Calculated properties

ZrO₂(1̄11) (monoclinic, clean surface), surface Zr atom (bonded to 6 O, and to F of the adsorbate; 1.1 Å below the adsorbate-free surface's top heavy atom; one of 2 alike) beside intact adsorbed hexafluorobutadiene, coverage 0.75 × 10¹⁴ cm⁻²
functional: HSE06 ΔSCF on r2SCAN+rVV10 geometries
remark: its lab check passed, but had no case like this; its calibration, in a metal, may not carry over; at best metastable, as a reacted form is lower; less sure for a transition metal in a compound
binding energy Eb of the zirconium 3d5/2 level with respect to the vacuum level of the surface without adsorbates (calibrated to one measured line): 186.93 eV